crystal; space group; case; method; ML force field W_adh for the interface with Ni(111) (MLFF-optimised structure, not re-optimised by DFT) [J/m²]
rhombohedral ordered Hf₀.₅Ti₀.₅N; R3̄m; partner: Ni(111); a learned potential, on a structure that it relaxed and DFT didn't; 2.88